Compound & System & Method & Product-state bond length of the newly formed W–O bond [Å] \\
\hline
α-cristobalite SiO$_2$(101) with single silanols (one OH per surface Si) at 4.9 per nm² & reaction O-H* + O-WF5* → (O)2WF4* + HF (later ligand exchange; following O-H* + WF6 → O-WF5* + HF; the grafted W is bonded to one O of the surface), 1.63 nm² surface cell & r²SCAN+rVV10 & 1.87 \\